r2SCAN+rVV10 gives C2/m Sc$_{2}$Si$_{2}$O$_{7}$(010) on top of Pm$\bar{3}$m Ca$_{3}$SnO(100) a work of separation per unit area of 1.57 J/m², a shortest nearest-neighbor distance across the interface of 1.96 Å and an interfacial dipole of 0.12 eV.
r2SCAN gives NiSi$_{0.5}$Ge$_{0.5}$(010)/Si$_{0.5}$Ge$_{0.5}$(001) interface with La substituted for Ni (impurity sheet density 1.62×10¹⁴ cm⁻²) (remark: another sort of site lies lower; a nearly equal site gives another shift; an idealized interface; this method failed its lab check) an electron Schottky barrier height of 0.55 eV and a valence-band Schottky barrier of 0.05 eV.
r2SCAN+rVV10 with dielectric-dependent hybrid r2SCAN band edges gives the Fm$\bar{3}$m LiF(100)/Fd$\bar{3}$m Ge(100) interface (remark: this method missed its lab check) a conduction band offset ΔE$_{c}$ (positive if lower in Ge) of 6.72 eV.
HSE06+SOC gives Si0.1875Ge0.8125/Si0.9375Sn0.0625 on Si0.75Ge0.25(001) a conduction band offset ΔE$_{c}$ (positive if lower in Si$_{0.1875}$Ge$_{0.8125}$) of -0.322 eV, a valence band offset ΔE$_{v}$ (positive if lower in Si$_{0.9375}$Sn$_{0.0625}$) of 0.598 eV, a calculated E$_{g}$(Si$_{0.1875}$Ge$_{0.8125}$) of 0.692 eV and a calculated E$_{g}$(Si$_{0.9375}$Sn$_{0.0625}$) of 0.967 eV.